Simulation summary

* AlH(iPr-amd) adsorbed on Al-terminated Ni2Al3(10-11), iPr-amd: N,N'-diisopropylacetamidinate: rev-vdW-DF2 length of the longest C-N bond within the adsorbed species 1.57 angstrom, d_Al–H of the adsorbed species 1.60 angstrom